First-principles data

## SrNi2P4 in Fddd
DFT (r2SCAN) results
remark: without LO-TO splitting
ω_max(Γ): 447 cm^-1

## WMoO4 in Cmmm, No. 65
r2SCAN+U results
remark: without LO-TO splitting
ω_max(Γ): 772 cm^-1

## BaIrV2O8 in P-3, No. 147
DFT (r2SCAN) results
remark: has imaginary modes; without LO-TO splitting
ω_max(Γ): 944 cm^-1

## Ba3In2O5Cl2 in I4/mmm, No. 139
DFT (r2SCAN) results
remark: without LO-TO splitting
ω_max(Γ): 707 cm^-1

## Ta2S in Pbcm, No. 57
DFT (r2SCAN) results
remark: without LO-TO splitting
ω_max(Γ): 392 cm^-1

## Au3ScO6 in P-1, No. 2
DFT (r2SCAN) results
remark: without LO-TO splitting
ω_max(Γ): 729 cm^-1

## Ca2GaGeN in P21/m, No. 11
DFT (r2SCAN) results
remark: without LO-TO splitting
ω_max(Γ): 661 cm^-1

## (VO)2F4·3H2O in C2/c, No. 15
r2SCAN+U+rVV10 results
remark: without LO-TO splitting
ω_max(Γ): 3513 cm^-1